Simulation summary

Ba2Zr3S8 in C2/m, (110) surface | r²SCAN | surface energy: 0.42 J m⁻²
MgHf₂N₃ (101) surface in Pnma | r²SCAN | surface energy: 1.76 J m⁻²